First-principles data

compound & system & method & d$_{min}$(Li–O) at the defect [Å] \\
\hline
m-HfO$_{2}$ & Li substitutional on Hf, q = -3, point group C1 & PBEsol at r²SCAN's lattice & 1.934 \\